Calculated properties

1. Sc4As3Se (Pm-3m, cubic), spin-orbit: if heavy: DFT-r2SCAN resistivity at 300 K of a square wire 8 nm wide in r2SCAN, with any correction for spin-orbit coupling 35.3 μΩ cm
2. Be3SiAs2Se2 (Pmc21, orthorhombic): Boltzmann equation in r²SCAN share of the lattice thermal conductivity that is tunnelling between modes at 300 K by the Boltzmann equation in r2SCAN 0.20 %, ratio of the best direction's lattice thermal conductivity to the worst's at 300 K by the Boltzmann equation in r2SCAN 1.97, lattice thermal conductivity in its worst direction at 300 K by the Boltzmann equation in r2SCAN 39.64 W/(m K), mean width of the phonons, as a share of their frequency, at 300 K by the Boltzmann equation in r2SCAN 0.24 %, mean lattice thermal conductivity at 300 K by the Boltzmann equation in r2SCAN 61.48 W/(m K), mean lattice thermal conductivity in r2SCAN at 300 K in grains of 20 nm 8.43 W/(m K)
3. MnTi2O5 (P-1, triclinic): r²SCAN+U bulk modulus 180 GPa
4. C16H20B2N2 (P21/c, monoclinic): G0W0 with the Bethe-Salpeter equation (from r²SCAN) (remark: estimated for the indirect exciton, with the direct one at 2.85 eV) computed optical gap by G0W0 and the Bethe-Salpeter equation 2.74 eV